Calculations on the K(i) defect in wurtzite gallium nitride (in the growth that favours it most) with r2SCAN with HSE06 band edges yield a formation energy with Fermi level in mid gap of 7.56 eV.

With r2SCAN with HSE06 band edges, we obtain for interstitial Mg in MgCuP [Pnma] (in the growth that favours it most) (remark: further charges may be stable) a formation energy with Fermi level in mid gap of 3.20 eV.